Formula; Space group; Case; Method; Energy of formation [eV/atom]
SnSiC2; P3m1; P3m1 configuration, 25% heteroatomic pairs; PET-OMat-S (machine-learned potential); 0.4